* trigonal NbTa₂B₃S₂ (P3m1, No. 156): r2SCAN+rVV10, for its lowest face surface energy 0.20 J/m², work function 5.72 eV